Simulation summary

tetragonal AcPtAl2Ge [I4mm]
functional: r²SCAN
states at Fermi level with spin-orbit coupling: 0.27 per eV per atom

TaRhB2 [Pnma]
functional: r²SCAN
states at Fermi level with spin-orbit coupling: 0.47 per eV per atom
cohesive energy with spin-orbit coupling: 6.84 eV/atom

tetragonal NiMnTaO6 [P42nm]
functional: r2SCAN+U
states at Fermi level with spin-orbit coupling: 0.05 per eV per atom

tetragonal NiAg3Au12 [P4/mmm]
functional: r²SCAN
states at Fermi level with spin-orbit coupling: 0.33 per eV per atom

monoclinic Y2PtSn [P21/m]
functional: r²SCAN
states at Fermi level with spin-orbit coupling: 0.26 per eV per atom

cubic Sr3Cu4Sn4 [I-43m]
functional: r²SCAN
states at Fermi level with spin-orbit coupling: 0.43 per eV per atom

tetragonal Sr2Mg4Au3In [P-4m2]
functional: r²SCAN
states at Fermi level with spin-orbit coupling: 0.50 per eV per atom

orthorhombic MnAu5 [Cmmm]
functional: r²SCAN
states at Fermi level with spin-orbit coupling: 0.34 per eV per atom

rhombohedral EuAmO4 [R-3m]
functional: r²SCAN
states at Fermi level with spin-orbit coupling: 0.34 per eV per atom

orthorhombic TiRhIr4 [Cmmm]
functional: r²SCAN
states at Fermi level with spin-orbit coupling: 0.85 per eV per atom
cohesive energy with spin-orbit coupling: 6.39 eV/atom

cubic Sr3Pt4Al4 [I-43m]
functional: r²SCAN
states at Fermi level with spin-orbit coupling: 0.44 per eV per atom

BaIrZn2Ge [P4/mmm]
functional: r²SCAN
states at Fermi level with spin-orbit coupling: 0.57 per eV per atom